Q: What does MACE-MPA-0 (machine-learned potential) give for rhombohedral Rh3Cu intermetallic (space group R-3m, rhombohedral)?
A: The shear modulus (Hill average) is 102.2 GPa, the Young's modulus (Hill average) is 265.8 GPa, the elastic constant C11 is 404.2 GPa, the elastic constant C12 is 158.7 GPa, the elastic constant C13 is 124.3 GPa and the elastic constant C33 is 383.2 GPa.

Task: estimate the HSE06 result for a (001) surface slab of WAl intermetallic (roughly 12 Å in thickness, a {100} face of the cubic parent, outermost aluminum substituted with copper).
Answer: calculated band gap 0.0 eV

Task: estimate the SevenNet-0 (machine-learned potential) result for orthorhombic Hf6CuZn5 intermetallic (space group Immm, orthorhombic).
Answer: shear modulus (Hill average) 10.67 GPa, Young's modulus (Hill average) 31.10 GPa, Poisson's ratio (Hill average) 0.457, longitudinal speed of sound in a polycrystal 3.448 km/s, transverse speed of sound in a polycrystal 0.969 km/s and elastic Debye temperature 126.0 K

Q: What does r2SCAN give for a neutral vacancy on the Cu sublattice (V_Cu) in cubic MgCu6O8 (magnesium copper oxide) (space group Fm-3m, cubic) (30 atoms per supercell, pure elements as reference)?
A: The defect formation energy is 2.8 eV.